ωB97M-V/SMD//B3LYP-D4 run on Sc–O bond cleavage in ScCl2(H2O)-OSc(OH)2(H2O) (a cluster model of Sc2O3) by HF in aqueous solution, extra explicit waters: 3, etchant: 1 M, path: new group binds to the metal first (remark: this method missed its lab check; includes the metal's uptake of water; the metal may hold too few waters; forms with a further bridge, which can be much lower, were left out) finished: electronic complexation energy (reactant complex minus separated reactants) = -187.1 kJ mol⁻¹, electronic energy of the Sc–F bond-forming first transition state with respect to the separated reactants = -169.9 kJ mol⁻¹, ΔEel of the intermediate vs. separated reactants (scissile bond intact, new non-aqua ligand on the metal) = -227.9 kJ mol⁻¹, relative electronic energy of TS2 (Sc-O scission, separated reactants as zero) = -169.2 kJ mol⁻¹, ΔE_elec of the product complex vs. separated reactants = -179.5 kJ mol⁻¹
CCSD(T)//ωB97X-D3(BJ) run on process e⁻ + Pt(O2CH)2 → Pt(O2CH) + O2CH⁻ (dissociative attachment, gas phase) (remark: not checked against measurements) finished: thermodynamic threshold (T = 0 K) = 1.35 eV
a mean-field microkinetic model on RPBE//rev-vdW-DF2 (worse than guessing on published processes) run on thermal ALD of RuAl on Al/Ru-terminated RuAl(110) from RuO4, then Al(CH3CH(CH2)CH3)3, doses: 10 Pa for 2 s then 100 Pa for 10 s, with 5 s purges (remark: this model missed its lab check; saturation is unsure, as dense layers rebuild the surface; no growth of RuAl, with solid Al2O3 favoured; that may be false, as this functional puts deposition too far uphill) finished: net GPC (Al, 100 °C) = 0.00 atoms/nm², net GPC (Ru, 100 °C) = 0.00 atoms/nm², net GPC (Al, 200 °C) = 0.00 atoms/nm², net GPC (Ru, 200 °C) = 0.00 atoms/nm², net GPC (Al, 300 °C) = 0.00 atoms/nm², net GPC (Ru, 300 °C) = 0.00 atoms/nm²
RPBE run on single nickel adatom on molybdenum (110) subjected to 3% in-plane biaxial compression (remark: the same calculation in r2SCAN+rVV10 missed its lab check on metal adatoms) finished: energy of adsorption from the free atom (negative for stable adsorption) = -4.103 eV
HSE06 run on m-zirconia, complex formed by fluorine substituting for oxygen and silicon substituting for zirconium (FO–SiZr), charge 0, spin 1/2, on the O site with 4 Zr at a mean 2.21 Å, about C1 symmetry, nucleus: O with 1 Si at 1.66 Å and 2 Zr at 2.13 to 2.22 Å, 1.66 Å from the atom with the most spin (remark: this charge is never the stable one) finished: p-orbital spin population in the atom's PAW sphere = 0.036 electrons
HISS run on O vacancy near the GeO2/Ge(001) interface (model 2), 1.5 Å into the Ge from interface 1, total charge 0, reaction: Ge-Ge + H2 → Ge-H + H-Ge (remark: one path at one site in one model; not checked against measurements) finished: EIS − E(site⁰) − E(H2, gas) = 0.06 eV, energy of the transition state with respect to the neutral site plus free H2 = 2.79 eV
r²SCAN run on amorphous Ga-Zn oxide (Ga:Zn = 1:2), Ga atom (bonded to 4 O; 3.25 Å from the defect) at an O vacancy holding one H (charge +1; as H on metal; the missing O was bonded to 2 Ga and 1 Zn; nearest metals Zn at 1.9 Å, Ga at 2.0 Å, Ga at 2.4 Å, Zn at 3.2 Å and Ga at 3.3 Å) (remark: such values missed their lab check; a learned potential made the glass) finished: nuclear quadrupole coupling constant C_Q of ⁷¹Ga = -5.5 MHz, EFG tensor asymmetry = 0.85
HSE06 (partly with r2SCAN force constants) + T-matrix run on m-hafnium oxide, manganese substituting for hafnium (MnHf), net charge: -2, number of unpaired electrons: 5 (remark: not checked against measurements; the defect's scattering is probably a little low; a charged defect's resonance can depend on the cell's size; leaves out scattering by the defect's spin or reorientation; the host's anharmonic force constants fit less well than usual) finished: f_res,min from the phonon scattering phase shifts, sharp or broad resonance = 4.3 THz